DFT results

La2Ir2In (P4/mbm, No. 127) by r2SCAN -> mean Bader effective charge QB of La 1.45 e, mean Bader effective charge QB of Ir -1.38 e, mean Bader effective charge QB of In -0.13 e
C15H16N5O3 (P-1, No. 2) by r2SCAN+rVV10 -> mean Bader effective charge QB of C 0.37 e, mean Bader effective charge QB of H 0.15 e, mean Bader effective charge QB of O -1.23 e, mean Bader effective charge QB of N -0.86 e
K3Cd2OsO6 (C2/m, No. 12) by r2SCAN -> mean Bader effective charge QB of K 0.82 e, mean Bader effective charge QB of Cd 1.23 e, mean Bader effective charge QB of Os 2.30 e, mean Bader effective charge QB of O -1.21 e
TiRhSi (Pnma, No. 62) by r2SCAN -> mean Bader effective charge QB of Ti 1.47 e, mean Bader effective charge QB of Rh -1.36 e, mean Bader effective charge QB of Si -0.11 e